Mg2GaAsN4(230) surface in No. 31 by r²SCAN -> surface energy σ 1.52 J/m²
BeP2 in I41/amd, (101) surface by r2SCAN+rVV10 -> surface energy σ 1.28 J/m²
La5Pd2Ga3 in Cmcm by r²SCAN -> V/N 26.4 Å^3/atom
Ga2GeSe in P-4m2, start: r²SCAN, carriers: holes by G0W0 from r2SCAN -> m_h* (G0W0, lightest direction) 0.27 mₑ, m_h* (G0W0, heaviest direction) 0.51 mₑ, assured hole density-of-states effective mass (G0W0) 0.29 mₑ, G0W0 Fermi surface complexity factor for holes 0.9, assured N_v*K* for holes from single-shot GW 0.9
AuGaSn(10-13) surface in No. 187 by r²SCAN -> surface energy σ 0.57 J/m²
Y2TeI2 in R-3m by r2SCAN+rVV10 -> spin polarization of the current (negative for minority spin) 0.00 %, rms Fermi velocity 5.07 10⁵ m/s, min. plasma freq. over all directions 0.41 eV, resistivity × mean free path (ρλ) 29.6 10⁻¹⁶ Ω m², minimum ρλ over the transport axes 19.9 10⁻¹⁶ Ω m², plasma frequency along the a axis 3.80 eV
2H-LiNbSe2 in No. 194 by perturbation theory (r2SCAN) -> high-frequency dielectric constant ε_∞ used in the AMSET calculation 12.7
Zr2SiSb3 in No. 11 by r2SCAN, from the optical spectrum -> Drude plasma energy ħω_p 3.00 eV
MoGe2 in No. 62 by vdW-DF-cx -> magnetization M 0.00 Bohr magnetons per atom
TaRhSn in No. 216 by derived from AMSET without the carriers' screening of phonons (r2SCAN's bands fitted to HSE06's, with spin-orbit coupling), and from the phonons' Boltzmann equation (r2SCAN) -> maximum p-type thermoelectric figure of merit at 600 K (κ_L scaled from 300 K) 0.36
ScZr4N5 in No. 12, spin-orbit: if heavy by r²SCAN -> ρ_ph(300 K) along the best-conducting direction (r2SCAN, SOC-corrected where applicable) 14.36 μΩ cm, ρ_max/ρ_min over directions (r2SCAN, SOC-corrected where applicable) 1.33, ρ_ph(77 K) from Ziman's formula (r2SCAN, with any SOC correction) 1.34 μΩ cm, temperature coefficient of the phonon-limited resistivity at room temperature (r2SCAN, with any spin-orbit correction) 0.440 % per K, Drude relaxation time at room temperature (r2SCAN, with any spin-orbit correction) 6.0 fs, plasma energy ħω_p calculated with r2SCAN, including any SOC shift 7.03 eV
chalcopyrite BeSnAs2 by PBEsol, with the gap widened to HSE06's -> optical dielectric constant ε_∞ with the gap opened to match HSE06 11.5, static dielectric constant ε_0 with a scissor correction to the HSE06 gap 13.3
1T-MoS2 in P-3m1, (10-13) surface by r2SCAN+rVV10 (remark: perhaps lowered by a distortion) -> surface energy σ 0.29 J/m²
ScVO3 in Pnma by r²SCAN -> compression modulus 202 GPa
Mg3ZnTe4 in No. 121, temperature: 900, bands: hse06, carriers: holes, doping: 19 by AMSET without the carriers' screening of phonons (r2SCAN's bands fitted to HSE06's, with spin-orbit coupling) -> S (AMSET, p = 10¹⁹ cm⁻³, T = 900 K) 481 uV/K, (S²σ)_max for hole doping (AMSET, T = 900 K) 10.7 μW/(cm K²), (S²σ)_max for hole doping along the highest-PF axis (AMSET, T = 900 K) 10.8 μW/(cm K²), thermoelectric power factor (PF) anisotropy ratio, best/worst axis, with hole doping optimized for the best axis (AMSET, T = 900 K) 1.0, dimensionless figure of merit at 900 K, optimized over hole concentration, for an assumed phonon thermal conductivity 0.66
Y2PS in R-3m by r²SCAN -> crystal density 4.53 g/cm3, energy above the lowest-energy combination of other phases -5 meV/atom, total density of states (TDOS) at E_F 0.31 per eV per atom
La2PtSi2 in No. 12 by r²SCAN -> compression modulus 77 GPa
Ni5GeO4(BO3)2 in Pnma, (001) surface by r2SCAN+U -> surface energy σ 1.80 J/m²
TaMo3(114) surface in No. 71 by r²SCAN -> surface energy σ 3.28 J/m²
Pm6HgSe4 in No. 63 by r2SCAN, with independent particles -> imaginary part of the film's refractive index at 365 nm 1.34, refractive index n of the film at 365 nm 1.72
Cd3MnTe4 in No. 121, temperature: 300, mass of: Cd, mass: 24.3 by Boltzmann equation in r2SCAN, with Cd's mass set to 24.3 -> mean relative phonon linewidth at room temperature (BTE, r2SCAN, one element's mass changed) 1.64 %, wave-like tunneling fraction of the lattice thermal conductivity at room temperature from the Boltzmann transport equation in r2SCAN with the mass of one element altered 1.76 %, four-phonon scattering fraction for heat-carrying modes at room temperature from the Boltzmann transport equation with r2SCAN and an altered atomic mass for one element 26.3 %, phonon mean free path at 50% cumulative lattice thermal conductivity at room temperature (BTE, r2SCAN, one element's mass changed) 221.2 nm
Cd2SnSiAs4 in No. 82 by r2SCAN+rVV10 -> crystal density 5.41 g/cm3, energy above the lowest-energy combination of other phases 2 meV/atom, cohesive energy (E_coh) 3.08 eV atom⁻¹
Ba2Zn3Si in No. 8 by r²SCAN -> calculated VBM–CBM gap 0.00 eV
Ca6ZrO8 in No. 225 by HSE06 -> calculated minimum direct energy gap 5.78 eV, crystal density 3.51 g/cm3, energy above the lowest-energy combination of other phases 6 meV/atom